Simulation summary

formula & symmetry & case & functional & result \\
\hline
CaNi$_4$AsP$_2$ & P4/mmm & - & MS-B86bl & electronic density of states near the Fermi level (within about 0.2 eV) 0.609 states/eV per atom \\
LaAuInGe2 & I-4m2 & - & r2SCAN+D3(BJ)-ATM & electronic density of states near the Fermi level (within about 0.2 eV) 0.337 states/eV per atom \\
CaSc$_2$Rh$_3$ & P4/mmm & cell parameters taken from CaSc$_2$Pt$_3$ & vdW-DF & electronic density of states near the Fermi level (within about 0.2 eV) 0.444 states/eV per atom \\
Pt$_2$AgAu$_5$ & I4/mmm & - & DFT-LDA & electronic density of states near the Fermi level (within about 0.2 eV) 0.440 states/eV per atom \\
Heusler MnNi$_2$Al & - & - & HSE & electronic density of states near the Fermi level (within about 0.2 eV) 0.206 states/eV per atom; DOS spin polarization near E$_F$ 3.87 %; highest spin moment of any atom 4.132 Bohr magnetons \\
Ag$_5$Al & P-62m & - & HSE12s & electronic density of states near the Fermi level (within about 0.2 eV) 0.229 states/eV per atom \\
MnPt$_8$ & I4/mmm & +2.25% shear deformation between [100] and [001] & r2SCAN+rVV10 & electronic density of states near the Fermi level (within about 0.2 eV) 0.935 states/eV per atom; DOS spin polarization near E$_F$ 15.86 %; highest spin moment of any atom 4.093 Bohr magnetons; energy difference ΔE with respect to the unstrained lattice 2.756 meV atom⁻¹; shear stress 2.636 GPa \\
PdAuNiSn & P3m1 & - & SCAN & electronic density of states near the Fermi level (within about 0.2 eV) 0.468 states/eV per atom; mean carrier speed at the Fermi energy 4.988 10⁵ m/s \\
TiRuPt & P6$_3$/mmc & - & GGA-PBEsol & electronic density of states near the Fermi level (within about 0.2 eV) 0.615 states/eV per atom; Voigt–Reuss–Hill shear modulus 71.93 GPa; VRH Young's modulus 196.8 GPa; elastic constant C$_{11}$ 372.0 GPa; elastic constant C$_{12}$ 249.1 GPa; elastic constant C$_{13}$ 135.7 GPa \\
Sc$_3$InS & Pm-3m & - & LAK & electronic density of states near the Fermi level (within about 0.2 eV) 0.550 states/eV per atom \\
Heusler TiFe$_2$Sn & - & +3.6% shear deformation between [001] and [110] & vdW-DF3-opt2 & electronic density of states near the Fermi level (within about 0.2 eV) 0.275 states/eV per atom; mean carrier speed at the Fermi energy 1.543 10⁵ m/s; energy difference ΔE with respect to the unstrained lattice 6.090 meV atom⁻¹; shear stress 4.020 GPa \\
Zr$_6$InZn & Pm-3 & - & r²SCAN & electronic density of states near the Fermi level (within about 0.2 eV) 0.599 states/eV per atom \\
OsGaTl & I4mm & - & SCAN & electronic density of states near the Fermi level (within about 0.2 eV) 0.176 states/eV per atom; mean carrier speed at the Fermi energy 5.005 10⁵ m/s \\
Zr$_3$As & Pm-3n & - & DFT-LDA & electronic density of states near the Fermi level (within about 0.2 eV) 1.280 states/eV per atom; Voigt–Reuss–Hill shear modulus 39.12 GPa; VRH Young's modulus 106.0 GPa; elastic constant C$_{11}$ 229.6 GPa; elastic constant C$_{12}$ 68.50 GPa; elastic constant C$_{44}$ 23.02 GPa \\
TaNb$_2$MoCo$_2$ & Fmm2 & - & HSE & electronic density of states near the Fermi level (within about 0.2 eV) 0.630 states/eV per atom \\
Cd$_3$Zn$_2$Al & Cmmm & - & HSE & electronic density of states near the Fermi level (within about 0.2 eV) 0.252 states/eV per atom \\